| compound | space group | case | theory | thermoelectric power at 900 K and a carrier density of 1e+18 cm⁻³ [uV/K] | thermoelectric power at 900 K and a carrier density of 1e+19 cm⁻³ [uV/K] | thermoelectric power at 900 K and a carrier density of 1e+20 cm⁻³ [uV/K] | thermoelectric power at 900 K and a carrier density of 1e+21 cm⁻³ [uV/K] |
|---|---|---|---|---|---|---|---|
| ordered AgAlTe0.5Se1.5 | C2 | hole-type charge carriers | r²SCAN + spin-orbit coupling | 750 | 552 | 356 | 173 |
| ScNbNi2Sn2 | R3m | mobile electrons | HSE06 + spin-orbit coupling | -191 | -319 | -308 | -130 |
| Rb2GeSi3O9 | P63/m | hole-type charge carriers | r²SCAN + spin-orbit coupling | 802 | 604 | 406 | 208 |
| Ba5Bi2O2 | C2/m | mobile electrons | HSE06 + spin-orbit coupling | -630 | -481 | -288 | -123 |
| tetragonal Bi4Ti3O12 | - | hole-type charge carriers | r²SCAN + spin-orbit coupling | 632 | 434 | 237 | 77 |
| 3R-MoS2 | - | mobile electrons | HSE06 + spin-orbit coupling | -748 | -551 | -354 | -171 |
| LiSr3SbO6 | R-3c | hole-type charge carriers | r²SCAN + spin-orbit coupling | 829 | 630 | 432 | 237 |
| Sr7Hf(BO3)6 | R-3 | electrons | r²SCAN + spin-orbit coupling | -603 | -405 | -215 | -62 |